Within PBE, In6PtGe2O9 in Fm-3m is found to have a density of 7.26 g/cm³, a decomposition energy (negative if stable) of -35 meV atom⁻¹ and a cohesive energy of the solid of 4.44 eV atom⁻¹.